Formula & Space group & Case & Theory & Remark & E$_{vac}$ − E$_{VBM}$ [eV] \\
\hline
AsP & C2/m & sheet, 1 layer & vdW-DF & - & 5.75 \\
RbVCl6 & C2/m & (010) surface, 17.2 Å film & TM & - & 7.22 \\
Li3YAs2 & - & (10-10) film, about 11 Å thick (on the ordered crystal's own axes), with Na for the outermost Li & HSEsol & - & 3.23 \\
CaPbO3 & Pnma & (001) surface, 11.3 Å film & HSE & - & 6.83 \\
(010) Be$_{2}$MgS$_{3}$ surface & Cc & 5.5 Å thin film & r²SCAN & - & 6.09 \\
Li6S2Se & I4/mmm & (101) surface, 15.8 Å film & HSE & - & 5.67 \\
(100) ordered CdSe$_{0.5}$Te$_{0.5}$ surface & P4/nmm & 4.2 Å thin film & PBEsol+D3(BJ) & - & 4.80 \\
AgNbSe3 & Cmcm & (100) surface, 6.9 Å film & GGA-PBEsol & - & 5.37 \\
(001) MgCa$_{2}$O$_{3}$ surface & Immm & 14.6 Å thin film & r2SCAN+D4 & - & 3.44 \\
Bi$_{2}$CsF$_{7}$ & - & (100)-cut slab, film thickness ~7 Å, plane indexed on the ordered lattice, H replacing the outermost F atoms & r²SCAN & - & 6.84 \\
(010) Ag$_{2}$CaBa$_{2}$S$_{4}$ surface & C2/m & 8.1 Å thin film & vdW-DF-C09 & - & 3.66 \\
(100) LaBS$_{3}$ surface & P2$_{1}$/m & 5.0 Å thin film & GGA-PBEsol & - & 5.53 \\
Ga2PBi & I-42d & (110) surface, 8.3 Å film & HSE & - & 4.90 \\
GeSe & - & substitutional Al on the Ge site in a sheet, 6.25% Al substitution & HISS & doubtful & 5.31 \\
(110) SnCu$_{2}$Tl$_{2}$Se$_{4}$ surface & Fmm2 & 12.0 Å thin film & r²SCAN & - & 5.25 \\
ordered GaSe$_{0.5}$S$_{0.5}$ & R3m & freestanding sheet, 3-layer-thick film & vdW-DF-C09 & doubtful & 5.30 \\
SiC & - & freestanding sheet & TASK & - & 5.14 \\
NaHF2 & Pnnm & (001) surface, 8.6 Å film & r²SCAN & - & 8.38 \\
(001) ordered Sn$_{0.25}$Ge$_{0.75}$ surface & Cmcm & film thickness: 8.3 Å, termination: H & r2SCAN+SOC & - & 4.56 \\
(101) AlCuSe$_{2}$ surface & P4$_{2}$/m & 12.5 Å thin film & LDA & - & 5.78 \\
(11$\bar{2}$0) BiKTe$_{2}$ surface & R$\bar{3}$m & 9.0 Å thin film & r²SCAN & - & 4.71 \\
2H-YCuO2 & P63/mmc & (11-20) surface, 8.8 Å film & r²SCAN & - & 3.77 \\
(010) SnPbSTe surface & P2$_{1}$/m & 4.3 Å thin film & HSE & - & 5.08 \\
(100) ordered Cs$_{0.6}$Rb$_{0.4}$I surface & C2/m & 7.6 Å thin film & r²SCAN & - & 4.85 \\